First-principles data

compound, space group, case, method, remark, result
In34 N36 W1, P3, Cuᵢ, r²SCAN, may include the filling of a band, binding energy of an extra copper atom to the host lattice 0.41 eV
Mo3 O22 V4 W1, P1, Cuᵢ, r²SCAN, -, binding energy of an extra copper atom to the host lattice -0.04 eV; effective volume of one added copper atom 5.9 Å3; M_tot(host cell + one Cu atom) − M_tot(host cell) 1 μ_B
In14WN16, Pmn21, interstitial Cu, r²SCAN, may include the filling of a band, binding energy of an extra copper atom to the host lattice 0.24 eV
Mg3HgS4, P-43m, interstitial Cu, r²SCAN, may include the filling of a band, binding energy of an extra copper atom to the host lattice -1.70 eV
Hg1 Te1, P3₂21, Cuᵢ, r²SCAN+rVV10, may include the filling of a band, binding energy of an extra copper atom to the host lattice -1.11 eV
Cd14 Se16 Ti1, P4̄2m, Cuᵢ, r²SCAN+rVV10, may include the filling of a band, binding energy of an extra copper atom to the host lattice -0.47 eV
Al3 Cr1 O12 Si1 V1, P1̄, Cuᵢ, r²SCAN, may include the filling of a band, binding energy of an extra copper atom to the host lattice 0.05 eV
Cd1 Sc2 Te4, Fd3̄m, Cuᵢ, r²SCAN+rVV10, may include the filling of a band, binding energy of an extra copper atom to the host lattice -0.63 eV